Simulation summary

- K2PbBi2O6 (C2/m): r2SCAN CBM effective mass 0.62 m_0
- C16H15N3OS (P-1): r²SCAN+rVV10 CBM effective mass 3.10 m_0
- NiCo2Mn3(PO4)6 (P1): r²SCAN+U CBM effective mass 1.10 m_0
- Li2MnBr6 (P-31m): r²SCAN+U+rVV10 CBM effective mass 2.70 m_0